Simulation summary

With r2SCAN meta-GGA, we obtain for Ba1 O9 Si3 Ti1 in P6̄c2, #188 an orientationally averaged coefficient of linear thermal expansion αL at 300 K from fully quasiharmonic r²SCAN calculations of 3.5 ×10⁻⁶ K⁻¹ and a r²SCAN fraction of the positive part of CTE(300 K) compensated by modes with γi < 0 of 15 %.

With HSE06 hybrid DFT, we obtain for chalcopyrite CuGaSe₂ in I4̄2d, #122 a calculated minimum direct band gap of 1.36 eV, a calculated band-gap energy (incl. SOC) of 1.30 eV, a density of 5.46 g/cc and an energy above the convex hull of competing phases of -92 meV atom⁻¹. Experimentally, it has a band gap of 1.6 eV, a band gap of 1.72 eV (chalcopyrite) and a density of 5.57 g/cm³ (chalcopyrite, X-ray density, X-ray diffraction).